Computed values

1. (100) orthorhombic In1 S5 Sr2 Y1 surface (space group Cmc21), terminated by a half-occupied layer of In1 S5 Sr2 Y1, with In1 S5 Sr2 Y1 beneath: r2SCAN meta-GGA surface energy 0.86 J/m2
2. orthorhombic F5 Ga1 Mg1 (space group C2221): r2SCAN with HSE06 band edges (remark: only lower bounds) p type limit above valence band 1.16 eV, n type limit below conduction band 1.61 eV
3. orthorhombic Ba2 Ca1 F6 (space group Immm), calcium-on-barium antisite, growth conditions most conducive to defect formation: r2SCAN with HSE06 band edges (remark: further charges may be stable) formation energy with Fermi level at valence band top (charge 0) 0.06 eV
4. monoclinic Al1 La2 O6 Sc1 (space group P21/c), silicon atom occupying an aluminum lattice site: r2SCAN with HSE06 band edges (remark: further charges may be stable) zero phonon line (hole capture at charge 0) 5.03 eV, relaxation energy (hole capture at charge 0) 0.85 eV, mean phonon energy (hole capture at charge 0) 63 meV, lower bound on the Huang Rhys factor (hole capture at charge 0) 13.5, classical barrier to nonradiative capture (hole capture at charge 0) 5.17 eV, emission peak if radiative (hole capture at charge 0) 4.18 eV